Calculated properties

| compound | symmetry | case | functional | lowest optical phonon at the zone centre (negative if imaginary) [cm⁻¹] |
|---|---|---|---|---|
| Pb₃As₂O₈ | C2 | - | PET-OMAD-S (machine-learned potential) | 51.13 |
| W₂RuPt | Pmm2 | - | SevenNet-l3i5 (machine-learned potential) | 35.12 |
| ordered Si₀.₅Ge₀.₅ | P3m1 | under uniaxial strain of -0.75% in the [0001] direction | GFN1-xTB (tight binding) | 38.29 |
| TiSiC₂ | P3m1 | under uniaxial strain of +0.5% in the [0001] direction | PBEsol | 198.5 |